According to DFT-PBE, NbSiC₂ (P3m1) has a near-Fermi-level density of states (DOS, window half-width ≈ 0.4 eV) of 0.313 states/eV per atom.
According to DFT-PBEsol, IrNi7Si8 (Cm) has a near-Fermi-level density of states (DOS, window half-width ≈ 0.4 eV) of 0.265 states/eV per atom.
At the TPSS level, Nb2MoReS8 (Pmm2) (+1.6% uniaxial strain along [100], other dimensions held) shows a near-Fermi-level density of states (DOS, window half-width ≈ 0.4 eV) of 0.239 states/eV per atom.
According to revPBE, La₄Ni₃O₈ (I4/mmm) ((001) biaxial strain, ε = -1%) (remark: doubtful) has a near-Fermi-level density of states (DOS, window half-width ≈ 0.4 eV) of 0.271 states/eV per atom.
According to DFT-PBEsol, MgCu₇O₈ (Pm) has a near-Fermi-level density of states (DOS, window half-width ≈ 0.4 eV) of 0.963 states/eV per atom.
At the DFT (LDA) level, CuIn₂Al₃O₈ (Cm) ((001) biaxial strain, ε = -1%) shows a near-Fermi-level density of states (DOS, window half-width ≈ 0.4 eV) of 0.101 states/eV per atom, an energy difference ΔE with respect to the unstrained lattice of 1.936 meV per atom and an average in-plane normal stress (+ tensile, − compressive) of -2.688 GPa.
According to DFT-r2SCAN, Al₃C₂Si (P6₃/mmc) has a near-Fermi-level density of states (DOS, window half-width ≈ 0.4 eV) of 0.302 states/eV per atom.
At the revPBE level, Ti6AlSiC4 (P-6m2) (at 2 GPa) shows a near-Fermi-level density of states (DOS, window half-width ≈ 0.4 eV) of 0.311 states/eV per atom.